Calculated properties

CsRbKCu3AsP (space group R3m), 1 + 1 superlattice / MACE-MPA-0 (machine-learned potential) / volume: 29 Å³/atom
SrH2S2, two-dimensional (2D) nanosheet / HSE12s / calculated smallest direct gap: 4.929 eV